Simulation summary

TaIrAs (Pnma) was studied in r2SCAN meta-GGA, where its net magnetic moment μ equals 0.00 μB per atom.
GaSiTe (#166) was studied in r2SCAN+rVV10, where its net magnetic moment μ equals 0.00 μB per atom.
Zr2Mo3C5 (#63) was studied in r2SCAN meta-GGA, where its net magnetic moment μ equals 0.00 μB per atom.
Within HSE06 hybrid DFT, NaAg3Ti2O6 (#12) is found to have a net magnetic moment μ of 0.00 μB per atom.